Calculated properties

Formula & Symmetry & Case & Method & Work function φ [eV] \\
\hline
Zr4NiGa & P4/mcc & (101) surface, 4.1 Å film & PBEsol & 3.7 \\